{"compound": "AgBiOS", "space_group": "No. 129", "system": "n-type conduction", "method": "r2SCAN+SOC", "remark": "The undoped crystal's own electrons and holes change the coefficient by 10 μV/K or more up to 10¹⁸ per cm³ at 900 K, and the second set's often at heavier doping and lower temperature too. Those values hang on the gap, and on giving electrons and holes the same relaxation time. r2SCAN usually makes a gap too narrow. HSE06 gives these bands a gap of 1.12 eV", "Seebeck coefficient (1e+18 cm⁻³ doping, 300 K) [μV K⁻¹]": -330, "Seebeck coefficient (1e+19 cm⁻³ doping, 300 K) [μV K⁻¹]": -151, "Seebeck coefficient (1e+20 cm⁻³ doping, 300 K) [μV K⁻¹]": -55}
{"compound": "CaLu2O4", "space_group": "No. 63", "system": "n-type conduction", "method": "r2SCAN+SOC", "Seebeck coefficient (1e+18 cm⁻³ doping, 300 K) [μV K⁻¹]": -465, "Seebeck coefficient (1e+19 cm⁻³ doping, 300 K) [μV K⁻¹]": -270, "Seebeck coefficient (1e+20 cm⁻³ doping, 300 K) [μV K⁻¹]": -104, "Seebeck coefficient (1e+21 cm⁻³ doping, 300 K) [μV K⁻¹]": -24}
{"compound": "MoN3Y", "space_group": "No. 11", "system": "hole carriers", "method": "HSE06+SOC", "Seebeck coefficient (1e+18 cm⁻³ doping, 300 K) [μV K⁻¹]": 606, "Seebeck coefficient (1e+19 cm⁻³ doping, 300 K) [μV K⁻¹]": 409, "Seebeck coefficient (1e+20 cm⁻³ doping, 300 K) [μV K⁻¹]": 222, "Seebeck coefficient (1e+21 cm⁻³ doping, 300 K) [μV K⁻¹]": 90}
{"compound": "AgAlO2", "space_group": "No. 194", "system": "hole carriers", "method": "HSE06+SOC", "Seebeck coefficient (1e+18 cm⁻³ doping, 300 K) [μV K⁻¹]": 817, "Seebeck coefficient (1e+19 cm⁻³ doping, 300 K) [μV K⁻¹]": 619, "Seebeck coefficient (1e+20 cm⁻³ doping, 300 K) [μV K⁻¹]": 420, "Seebeck coefficient (1e+21 cm⁻³ doping, 300 K) [μV K⁻¹]": 220}
{"compound": "AgSiTm", "space_group": "No. 189", "system": "n-type conduction", "method": "HSE", "Seebeck coefficient (1e+18 cm⁻³ doping, 300 K) [μV K⁻¹]": -15, "Seebeck coefficient (1e+19 cm⁻³ doping, 300 K) [μV K⁻¹]": -15, "Seebeck coefficient (1e+20 cm⁻³ doping, 300 K) [μV K⁻¹]": -17, "Seebeck coefficient (1e+21 cm⁻³ doping, 300 K) [μV K⁻¹]": -14}
{"compound": "ordered CdGeAs0.5P1.5", "space_group": "No. 5", "system": "hole carriers", "method": "HSE06+SOC", "Seebeck coefficient (1e+18 cm⁻³ doping, 300 K) [μV K⁻¹]": 364, "Seebeck coefficient (1e+19 cm⁻³ doping, 300 K) [μV K⁻¹]": 197, "Seebeck coefficient (1e+20 cm⁻³ doping, 300 K) [μV K⁻¹]": 104, "Seebeck coefficient (1e+21 cm⁻³ doping, 300 K) [μV K⁻¹]": 46}
{"compound": "Rb2LiPO4", "space_group": "Cmc21", "system": "holes", "method": "r2SCAN+SOC", "remark": "The holes are so heavy that they may hop rather than move in bands, which the calculation assumes", "Seebeck coefficient (1e+18 cm⁻³ doping, 300 K) [μV K⁻¹]": 752, "Seebeck coefficient (1e+19 cm⁻³ doping, 300 K) [μV K⁻¹]": 554, "Seebeck coefficient (1e+20 cm⁻³ doping, 300 K) [μV K⁻¹]": 356, "Seebeck coefficient (1e+21 cm⁻³ doping, 300 K) [μV K⁻¹]": 162}
{"compound": "Rb2LiDyBr6", "space_group": "Fm-3m", "system": "holes", "method": "HSE", "Seebeck coefficient (1e+18 cm⁻³ doping, 300 K) [μV K⁻¹]": 702, "Seebeck coefficient (1e+19 cm⁻³ doping, 300 K) [μV K⁻¹]": 504, "Seebeck coefficient (1e+20 cm⁻³ doping, 300 K) [μV K⁻¹]": 306, "Seebeck coefficient (1e+21 cm⁻³ doping, 300 K) [μV K⁻¹]": 115}
{"compound": "ScPSe4", "space_group": "P-1", "system": "holes", "method": "HSE06+SOC", "Seebeck coefficient (1e+18 cm⁻³ doping, 300 K) [μV K⁻¹]": 609, "Seebeck coefficient (1e+19 cm⁻³ doping, 300 K) [μV K⁻¹]": 411, "Seebeck coefficient (1e+20 cm⁻³ doping, 300 K) [μV K⁻¹]": 215, "Seebeck coefficient (1e+21 cm⁻³ doping, 300 K) [μV K⁻¹]": 53}
{"compound": "MgO6Sb2", "space_group": "No. 136", "system": "hole carriers", "method": "HSE06+SOC", "Seebeck coefficient (1e+18 cm⁻³ doping, 300 K) [μV K⁻¹]": 545, "Seebeck coefficient (1e+19 cm⁻³ doping, 300 K) [μV K⁻¹]": 348, "Seebeck coefficient (1e+20 cm⁻³ doping, 300 K) [μV K⁻¹]": 164, "Seebeck coefficient (1e+21 cm⁻³ doping, 300 K) [μV K⁻¹]": 45}
{"compound": "MgO4S", "space_group": "No. 62", "system": "hole carriers", "method": "HSE06+SOC", "Seebeck coefficient (1e+18 cm⁻³ doping, 300 K) [μV K⁻¹]": 692, "Seebeck coefficient (1e+19 cm⁻³ doping, 300 K) [μV K⁻¹]": 494, "Seebeck coefficient (1e+20 cm⁻³ doping, 300 K) [μV K⁻¹]": 298, "Seebeck coefficient (1e+21 cm⁻³ doping, 300 K) [μV K⁻¹]": 119}
{"compound": "BaLu2O4", "space_group": "No. 62", "system": "n-type conduction", "method": "HSE06+SOC", "Seebeck coefficient (1e+18 cm⁻³ doping, 300 K) [μV K⁻¹]": -439, "Seebeck coefficient (1e+19 cm⁻³ doping, 300 K) [μV K⁻¹]": -246, "Seebeck coefficient (1e+20 cm⁻³ doping, 300 K) [μV K⁻¹]": -88, "Seebeck coefficient (1e+21 cm⁻³ doping, 300 K) [μV K⁻¹]": -19}